First-principles data

Task: estimate the PET-OMAD-S (machine-learned potential) result for tetragonal LiMgPt$_6$ in P4/mmm, #123.
Answer: volume 14.5 Å³/atom

Q: What does DFT-PBE give for Al$_2$O$_4$Zn spinel (biaxially strained by -0.8% in the (001) plane)?
A: The strain energy per atom is 1.142 meV atom⁻¹ and the half-trace of the in-plane stress tensor (compression negative) is -2.160 GPa.

Q: What does DFT-PBEsol give for monoclinic C$_6$GeSi$_5$ in Cm, #8?
A: The density is 3.722 g/cc, the average nearest-neighbour interatomic distance is 1.889 Å, the unit-cell parameter a is 16.14 Å, the length of lattice vector b is 3.107 Å, the lattice constant c is 5.380 Å and the ∠(a, c) of the conventional cell is 109.4 °.

Task: estimate the PET-OMAD-S+D3(BJ) (machine-learned potential) result for Ga3Al2P3As2 in R3m.
Answer: lowest q = 0 optical phonon frequency ν$_{opt}$ (minus sign if imaginary) 45.57 cm⁻¹

Q: What does DFT-PBE give for elpasolite Cs2LiLaCl6 in Fm-3m (at 2 GPa)?
A: The unit-cell parameter a is 10.54 Å, the density is 3.545 g/cc, the average nearest-neighbour interatomic distance is 2.786 Å, the shortest La–neighbor distance in the first coordination shell is 2.746 Å, the maximum first-shell bond length around lanthanum is 2.746 Å and the ΔV/V$_0$ is -8.338 %.
Experimentally, Cs2LiLaCl6 (elpasolite (cubic K2NaAlF6 type), Fm-3m) at ambient pressure has a = 10.724 Å (powder X-ray diffraction). Experimentally, Cs2LiLaCl6 (elpasolite, Fm-3m) has a density of 3.3 g/cm³ (single crystal, Ce-doped).

Task: estimate the DFT (LDA) result for orthorhombic F$_2$Pb.
Answer: conduction-band effective mass 0.88 mₑ

Q: What does PBE+D3(BJ) give for tetragonal MgO$_2$Sn in P4mm, #99?
A: The density is 4.250 g/cc, the average nearest-neighbour interatomic distance is 2.055 Å, the unit-cell parameter a is 3.865 Å and the mean Mg-site bond distance (CN = 4) is 2.001 Å.

Task: estimate the DFT-PBEsol result for monoclinic Cl$_4$Cs$_2$Hg in P2$_1$, #4.
Answer: shortest Cs–neighbor distance in the first coordination shell 3.403 Å and maximum first-shell bond length around cesium 4.334 Å

Q: What does MACE-MPA-0+D3(BJ) (machine-learned potential) give for orthorhombic Ge$_2$HfO$_8$Sn in Cmm2, #35 (biaxially strained by +2.25% in the (001) plane)?
A: The strain energy per atom is 10.32 meV atom⁻¹ and the half-trace of the in-plane stress tensor (compression negative) is 6.428 GPa.

Task: estimate the DFT-PBE result for cubic BiO$_6$Pb$_2$Ta in Fm$\bar{3}$m, #225.
Answer: density 9.415 g/cc, average nearest-neighbour interatomic distance 2.234 Å, unit-cell parameter a 8.596 Å and mean Bi-site bond distance (CN = 6) 2.305 Å

Q: What does DFT-PBE give for trigonal AuIn in P3m1, #156?
A: The volume is 23.2 Å³/atom.

Task: estimate the DFT-PBEsol result for monoclinic LiPS$_2$ in C2/m, #12 (at the lattice parameters of LiVS$_2$).
Answer: average nearest-neighbour interatomic distance 2.414 Å and mean P-site bond distance (CN = 6) 2.384 Å

Q: What does rSCAN give for monoclinic CN$_2$Ta$_3$ in C2/m, #12?
A: The average DOS within approximately ±0.4 eV of the Fermi level is 0.342 states/eV per atom.

Q: What does DFT-PBE give for rhombohedral Si$_5$Sn$_3$ in R3m, #160 (biaxially strained by +2% in the (0001) plane) (remark: doubtful)?
A: The average DOS within approximately ±0.2 eV of the Fermi level is 0.033 states/eV per atom.

Task: estimate the DFT-PBE result for orthorhombic MgSe$_2$Zn in Cmmm, #65.
Answer: lowest q = 0 optical phonon frequency ν$_{opt}$ (minus sign if imaginary) 27.50 cm⁻¹

Task: estimate the SevenNet-l3i5 (machine-learned potential) result for rhombohedral Al$_3$GaO$_6$ in R$\bar{3}$, #148.
Answer: volume 9.6 Å³/atom